Calculated properties

According to a mean-field microkinetic model on r²SCAN+rVV10//rev-vdW-DF2 (worse than guessing on published processes), a thermal ALD recipe for Ni₂Al₃ that doses cyclopentadienyl allyl nickel and then AlH(CH₃)₂ onto the Al-terminated Ni₂Al₃(101̄1) substrate (doses: 10 Pa for 2 s then 100 Pa for 10 s, with 5 s purges) (remark: this model missed its lab check; growth from the precursor alone may be false; the model has no sink for the precursor's carbon, so any that stays limits growth; the cycles deposit an excess of the co-reactant's metal, with solid Al4C3 favoured; the co-reactant alone keeps depositing its own metal) has a net growth per cycle (GPC) of Al at 100 °C of 6.8 atoms/nm² and a net growth per cycle (GPC) of Ni at 100 °C of 0.00 atoms/nm².